First-principles data

Mn2F5 (space group P-1), temperature: 300
functional: Boltzmann equation in PET-OMat, on a structure that the potential relaxed and DFT didn't
remark: without scattering by spins
c-axis lattice thermal conductivity at room temperature from the Boltzmann transport equation with a machine-learned potential: 1.86 W/mK